Simulation summary

PBE predicts that CsRbSr2I6 (space group No. 123) (at 1 GPa) has a calculated lowest direct band-gap energy E_dir of 3.823 eV.
PBE gives InBP2 (space group R3m) a unit-cell parameter a of 3.687 Å, a unit-cell parameter c of 37.74 Å, a mass density of 4.207 g cm⁻³, a mean nearest-neighbour distance of 2.171 Å, a shortest center-to-vertex distance in the In coordination polyhedron of 2.446 Å and a largest In–ligand distance in the first coordination shell of 2.554 Å.
PBE predicts that SnGe2 (space group P6/mmm) has an atomic volume of 22.1 Å^3/atom.
HSEsol predicts that CsLiCrO4 (space group No. 216) ((111)-plane biaxial strain: +3%, cell clamped out of plane) has a calculated lowest direct band-gap energy E_dir of 4.147 eV.
PBE gives Sn4S7Se (space group No. 160) (uniaxial ε_[0001] = +2%, ε⊥ = 0) an electron band mass of 0.45 m₀.
AM05 gives Hf3TiB4 (space group Cmmm) a near-Fermi-level density of states (DOS, window half-width ≈ 0.2 eV) of 0.534 states/eV per atom.
revPBE+D3 predicts that CdHgTe2 (space group R3m) has an atomic volume of 35.5 Å^3/atom.
PBEsol gives Zn2InGaO5 (space group P63/mmc) (-1.5% biaxial strain in the (0001) plane) an ε⊥ (normal to the (0001) plane) of 1.372 %.
HSE06@PBE gives AlInO3 (space group No. 161) ((0001) biaxial strain, ε = +1.6%) a calculated Eg of 3.85 eV.
r2SCAN predicts that AgCu2Bi (space group No. 216) has an atomic volume of 17.8 Å^3/atom.
PBE predicts that ZrSi3C2Ge2 (space group No. 8) has a near-Fermi-level density of states (DOS, window half-width ≈ 0.2 eV) of 0.133 states/eV per atom.
PET-OMat-S (machine-learned potential) gives TiVO4 (space group No. 3) an atomic volume of 20.0 Å^3/atom.